{"compound": "alpha-tellurium dioxide", "measured": "optical gap 3.75 eV (α)", "method": "HISS", "theoretical E_gap [eV]": 4.65}
{"compound": "tetragonal Ti4Fe(100)", "space_group": "I4/m, #87", "system": "film 7.1 angstroms in thickness", "method": "HISS", "theoretical E_gap [eV]": 0.00}
{"compound": "hexagonal Nb2RuCo3(10-10)", "space_group": "P63/mmc, #194", "system": "film 12.4 angstroms in thickness", "method": "HSE12", "theoretical E_gap [eV]": 0.00}
{"compound": "hexagonal Y3CuAl5(10-10)", "space_group": "P-62m, #189", "system": "film 18.1 angstroms in thickness", "method": "r2SCAN+D3(BJ)-ATM", "theoretical E_gap [eV]": 0.00}